Within SCAN+rVV10, FrYS2 in P63/mmc is found to have a formation energy of -2.17 eV atom⁻¹.

Within PET-OMat-S (machine-learned potential), HfSn3S6Se2 in C2/m is found to have a formation energy of -0.61 eV atom⁻¹.